Calculated properties

Within DD-PBE0 on HSE06 geometries, strontium replacing hafnium neighboring interstitial hydrogen in ordered Hf<sub>0.5</sub>Zr<sub>0.5</sub>O<sub>2</sub> [Pc] (polar orthorhombic phase, Hf and Zr in alternate (001) planes, charge 0, spin 1/2, about C1 symmetry, nucleus: Zr with 7 O at 2.02 to 2.31 Å, 2.1 Å from the atom with the most spin) (remark: this charge is never the stable one; the isotropic part is numerically unsure by about 3 MHz; the isotropic part lacks core polarization) is found to have an isotropic ⁹¹Zr hyperfine coupling a of 14.9 MHz. Magnesium replacing zirconium neighboring yttrium replacing zirconium in monoclinic O<sub>2</sub>Zr [P2<sub>1</sub>/c] (charge 0, spin 1/2, about C1 symmetry, nucleus: Zr with 7 O at 2.06 to 2.32 Å, 2.32 Å from the atom with the most spin) was studied in HSE06 (remark: the isotropic part is numerically unsure by about 3 MHz; the isotropic part lacks core polarization), where its isotropic ⁹¹Zr hyperfine coupling a equals 3.83 MHz.